First-principles data

crystal	symmetry	case	method	remark	result
HgTe	P63/mmc	-	optPBE-vdW	-	electronic density of states near the Fermi level (within about 0.2 eV) 0.605 states/eV per atom; ⟨vF⟩ 2.284 10⁵ m/s
Bi2Al3P3S3	No. 25	-	PET-OMat-S (machine-learned potential)	-	softest optical mode frequency at q = 0 (negative if unstable) -49.67 cm⁻¹
Zr2PtS6	No. 164	-	HSE06+D3(BJ)	-	ΔEf -1.4 eV/atom
AgZnIn2	No. 166	-2.4% biaxial strain parallel to (0001)	hybrid DFT (HSE06)	doubtful: the k-mesh, or the interpolation on it, may be too coarse	electronic density of states near the Fermi level (within about 0.2 eV) 0.235 states/eV per atom; ⟨vF⟩ 10.49 10⁵ m/s
Hf3Co2Ga3	P-62m	-	DFT (r2SCAN)	-	electronic density of states near the Fermi level (within about 0.2 eV) 0.483 states/eV per atom
Hf3Ta2N5	No. 12	+2.4% biaxial strain parallel to (001)	DFT (PBEsol)	-	volume per atom 11 Å³/atom
Na2Ta2Se3S	No. 156	-2% biaxial strain parallel to (0001)	GLLB-SC	-	hole effective mass mh* harmonically averaged over directions 0.506 mₑ
TaCo3	No. 194	-	DFT (PBEsol)	-	ΔEf -0.3 eV/atom
WMnFeGa	No. 93	pressurized to 15 GPa	DFT (r2SCAN)	-	volume per atom 12 Å³/atom
ScVNO	P4/mmm	-	DFT (PBEsol)	-	magnetic moment 0.0 μB per atom
FeCo2Ge	P4/mmm	+1.6% biaxial strain in the (001) plane	MACE-MPA-0 (machine-learned potential)	-	strain energy per atom 2.355 meV atom⁻¹; average of the two in-plane principal stresses (tension taken as positive) 2.142 GPa
InSbSSe2	No. 156	-	rev-vdW-DF2	-	hole effective mass mh* harmonically averaged over directions 0.441 mₑ; arithmetic mean of the Voigt and Reuss shear moduli 15.28 GPa; Hill-averaged Young's modulus 40.10 GPa; stiffness matrix element C11 79.41 GPa; stiffness matrix element C12 34.49 GPa